- TiTaMn intermetallic (I4mm, #107): GGA-PBEsol elastic constant C13 128.5 GPa, elastic constant C33 303.9 GPa, elastic constant C44 67.34 GPa, Poisson's ratio (Voigt–Reuss–Hill average) 0.326, longitudinal wave velocity of the polycrystalline aggregate 5.232 km s⁻¹, polycrystalline transverse sound velocity 2.659 km s⁻¹